Crystal; Symmetry; Case; Method; Remark; Result
intermetallic LaSc₂Al₂; P4/mbm; (100)-oriented surface, 17.0 Å thick film; r²SCAN+D3(BJ)-ATM+SOC; -; electronic density of states near the Fermi level (within about 0.2 eV) 0.913 states/eV per atom
La₃Ni₄Si₂ (lanthanum nickel silicide); C2/m; (010)-oriented surface, 6.0 Å thick film; r²SCAN; -; "average nearest-neighbour interatomic distance 2.457 angstrom; separation of the film's two opposite outermost atomic planes 4.267 angstrom; minimum atomic pair distance r_min 2.170 angstrom"
Hf₂TaSe₃Te₃; Cm; 2D form, 1L; rVV10; -; heat of formation -0.70 eV/atom
intermetallic Ti₂Ni; I4/mcm; (101)-oriented surface, 13.2 Å thick film; HSEsol; doubtful: it includes the strain energy of another functional's geometry; surface energy per unit area 2.27 J m-2
intermetallic Sr₂Pt₃AgAl₄; P-4m2; -; rev-vdW-DF2; -; electronic density of states near the Fermi level (within about 0.4 eV) 0.541 states/eV per atom
intermetallic MgPt₂Al; P4/mmm; (110)-oriented surface, 10.2 Å thick film; LDA; -; electronic density of states near the Fermi level (within about 0.2 eV) 0.391 states/eV per atom
intermetallic W₂CoPt; I4/mmm; (100)-oriented surface, 3.8 Å thick film; r²SCAN; -; surface energy per unit area 2.95 J m-2
intermetallic LaAuCuGa₂; P4/nmm; (110)-oriented surface, 8.7 Å thick film; optB88-vdW; -; electron work function 3.72 eV